Calculated properties

We ran HSE06 on r2SCAN geometries on a Ga atom (with a share of the trapped electrons; neighbours O at 1.87, 1.88 and 1.93 Å; nearest metal In at 2.95 Å; 3.69 Å from the defect) at interstitial H (charge -1; as a hydroxyl; nearest metals Ga at 2.2 Å, Ga at 2.5 Å, Ga at 2.7 Å, Zn at 2.8 Å and In at 3.0 Å) in amorphous InGaZnO$_{4}$ (remark: such values missed their lab check; a learned potential made the glass; metals trap two of the electrons, and in HSE06 such forms are almost never as stable as charge +1; includes a lasting rearrangement of the glass) and found that its ⁷¹Ga QCC (C_Q) is 14.9 MHz and its asymmetry η$_{Q}$ of the quadrupole coupling tensor is 0.35.